the gas-phase reaction TaCp(CO)4 → Ta(CO)4 + Cp / a collision-limit estimate on PBE0-D3(BJ) with Lindemann falloff (remark: not checked against measurements) / log10 of an upper bound on the rate constant in s⁻¹ (300 °C, in 100 Pa of N2): -25.5
gas-phase reaction Mo(C6H6)(CO)3 → Mo(CO)3 + C6H6 / a collision-limit estimate on r2SCAN-D4//PBE0-D3(BJ) with Lindemann falloff (remark: not checked against measurements) / log10 of an upper bound on the rate constant in s⁻¹ (300 °C, in 100 Pa of N2): -3.5
gas-phase reaction Al(C2H5)Cl2 → Al(CH2)Cl2 + CH3 / a collision-limit estimate on ωB97M(2)//PBE0-D3(BJ) with Lindemann falloff (remark: not checked against measurements) / log10 of an upper bound on the rate constant in s⁻¹ (300 °C, in 100 Pa of N2): -13.7
gas-phase reaction CH3C(NH)NH2 → NH2CNH + CH3 / a collision-limit estimate on r2SCAN-D4//PBE0-D3(BJ) with Lindemann falloff (remark: not checked against measurements) / log10 of an upper bound on the rate constant in s⁻¹ (300 °C, in 100 Pa of N2): -12.6
gas-phase reaction Al(hfac)(CH3)2 → Al(hfac)(CH3) + CH3, hfac: hexafluoroacetylacetonate / a collision-limit estimate on r2SCAN-D4//PBE0-D3(BJ) with Lindemann falloff (remark: not checked against measurements) / log10 of an upper bound on the rate constant in s⁻¹ (300 °C, in 100 Pa of N2): -3.4
gas-phase reaction cyclo[CH2CH2CH2CH2CHCH] → cyclo[CH2CH2CHCH2CHCH] + H / a collision-limit estimate on CCSD(T)//PBE0-D3(BJ) with Lindemann falloff (remark: not checked against measurements) / log10 of an upper bound on the rate constant in s⁻¹ (300 °C, in 100 Pa of N2): -20.0
gas-phase reaction CO → C + O / a collision-limit estimate on ωB97M-V//PBE0-D3(BJ) with Lindemann falloff (remark: not checked against measurements) / log10 of an upper bound on the rate constant in s⁻¹ (300 °C, in 100 Pa of N2): -90.9
the gas-phase reaction Al(CH3CH(CH2)CH3)2(acac) → Al(CH3CH(CH2)CH3)2 + acac, acac: acetylacetonate / a collision-limit estimate on r2SCAN-D4//PBE0-D3(BJ) with Lindemann falloff (remark: not checked against measurements) / log10 of an upper bound on the rate constant in s⁻¹ (300 °C, in 100 Pa of N2): -29.1
gas-phase reaction Si3H8 → SiH3SiH2 + SiH3 / a collision-limit estimate on r2SCAN-D4//PBE0-D3(BJ) with Lindemann falloff (remark: not checked against measurements) / log10 of an upper bound on the rate constant in s⁻¹ (300 °C, in 100 Pa of N2): -7.8
gas-phase reaction CH3CHNC(CH3)NC(CH2)CH3 → CH3CHNCNC(CH2)CH3 + CH3 / a collision-limit estimate on CCSD(T)//PBE0-D3(BJ) with Lindemann falloff (remark: not checked against measurements) / log10 of an upper bound on the rate constant in s⁻¹ (300 °C, in 100 Pa of N2): -12.1
gas-phase reaction MoCp(CO)2(NO) → MoCp(CO)(NO) + CO / a collision-limit estimate on PBE0-D3(BJ) with Lindemann falloff (remark: not checked against measurements; a ground state's spin is unsure) / log10 of an upper bound on the rate constant in s⁻¹ (300 °C, in 100 Pa of N2): -2.7
gas-phase reaction Ir(MeCp)(cod) → Ir(MeCp) + cod, cod: 1,5-cyclooctadiene / a collision-limit estimate on ωB97M-V//PBE0-D3(BJ) with Lindemann falloff (remark: not checked against measurements; the products need a change of spin) / log10 of an upper bound on the rate constant in s⁻¹ (300 °C, in 100 Pa of N2): -23.0
gas-phase reaction BHBr2 → BBr2 + H / a collision-limit estimate on ωB97M(2)//PBE0-D3(BJ) with Lindemann falloff (remark: not checked against measurements) / log10 of an upper bound on the rate constant in s⁻¹ (300 °C, in 100 Pa of N2): -26.8
gas-phase reaction Al(CH3CH(CH2)CH3)2Cp → Al(CH3CH(CH2)CH3)2 + Cp / a collision-limit estimate on ωB97M-V//PBE0-D3(BJ) with Lindemann falloff (remark: not checked against measurements) / log10 of an upper bound on the rate constant in s⁻¹ (300 °C, in 100 Pa of N2): -11.9
gas-phase reaction Ru(cod)(CO)3 → Ru(CO)3 + cod, cod: 1,5-cyclooctadiene / a collision-limit estimate on CCSD(T)//PBE0-D3(BJ) with Lindemann falloff (remark: not checked against measurements) / log10 of an upper bound on the rate constant in s⁻¹ (300 °C, in 100 Pa of N2): -2.8
the gas-phase reaction Ru(EtCp)2 → Ru(EtCp) + EtCp / a collision-limit estimate on CCSD(T)//PBE0-D3(BJ) with Lindemann falloff (remark: not checked against measurements) / log10 of an upper bound on the rate constant in s⁻¹ (300 °C, in 100 Pa of N2): -33.5